Simulation summary

According to DFT-r2SCAN, the (001) face of InMg2 (Cmcm) has a work function of 3.63 eV. According to DFT-r2SCAN, the (001) face of BiY2O2 (I4/mmm) has a work function of 5.34 eV. According to r²SCAN+rVV10, the (100) face of Pb3Pd (Cmce) has a work function of 3.90 eV. According to r²SCAN+rVV10, the (102) surface of Ac2RuTl (P4/mmm) has a work function of 2.85 eV. At the DFT-r2SCAN level, the (001) surface of HfPoS (Pnma) shows a work function of 4.61 eV. At the r²SCAN+rVV10 level, the (11-20) surface of La3TiSb5 (P63/mcm) shows a work function of 3.38 eV. At the r²SCAN+rVV10 level, the (100) surface of MoPt (Pmma) shows a work function of 5.21 eV. According to r²SCAN+rVV10, the (001) face of RhLaSi2 (Cmcm) has a work function of 3.78 eV. At the DFT-PBE level, the (331) face of fluorite-type Ga2Au shows a work function of 4.29 eV. According to DFT-PBE, the (0001) face of CoO2 (P-3m1) has a work function of 7.59 eV. At the DFT-PBE level, the (0001) surface of BaY2Au3Si3 (P-6m2) shows a work function of 1.52 eV. According to DFT-PBE, the (0001) surface of CsTi2Se4 (R-3m) has a work function of 0.97 eV. According to r²SCAN+rVV10, the (001) face of Ir2BaGe2 (I4/mmm) has a work function of 1.55 eV. At the DFT-r2SCAN level, the (10-12) face of Au4BaCs (P6/mmm) shows a work function of 3.04 eV. At the DFT-PBE level, the (10-14) face of GaCu2Sr (R-3m) shows a work function of 3.20 eV. According to DFT-PBE, the (100) face of B2 BePd (Pm-3m) has a work function of 4.46 eV. According to DFT-r2SCAN, the (11-21) face of WC-type RuB has a work function of 4.48 eV. According to DFT-r2SCAN, the (110) face of Pt2LuCa (Fm-3m) has a work function of 3.10 eV. According to DFT-r2SCAN, the (100) surface of ScRuH (Pmma) has a work function of 4.40 eV. According to r²SCAN+rVV10, the (21-30) face of MgBa3Te2S3 (P63/mcm) has a work function of 2.91 eV. According to r²SCAN+rVV10, the (110) surface of Ra3Ir4Sn4 (I-43m) has a work function of 2.11 eV. According to DFT-r2SCAN, the (0001) face of Hf3NaP4 (R-3m) has a work function of 1.70 eV. According to DFT-PBE, the (001) face of W2BaP2 (I4/mmm) has a work function of 1.72 eV. At the r²SCAN+rVV10 level, the (110) face of NiLaSi (I41md) (no spin) shows a work function of 3.43 eV. According to DFT-r2SCAN, the (103) face of PdHf2 (I4/mmm) has a work function of 4.04 eV. According to DFT-PBE, the (10-10) face of TlLa2 (P63/mmc) has a work function of 2.96 eV. According to DFT-r2SCAN, the (111) face of cubic Laves phase Ir2La has a work function of 2.83 eV. At the DFT-r2SCAN level, the (0001) surface of LiNb2CS2 (P-3m1) shows a work function of 2.00 eV. According to DFT-r2SCAN, the (001) face of ScLaSi (I4/mmm) has a work function of 2.29 eV. According to DFT-r2SCAN, the (101) face of HfAs2 (Pnma) has a work function of 4.13 eV. At the DFT-PBE level, the (001) face of AlPt2Sr2 (Immm) shows a work function of 2.08 eV. According to DFT-PBE, the (20-1) surface of Sr2Ir2Al (C2/c) has a work function of 3.01 eV.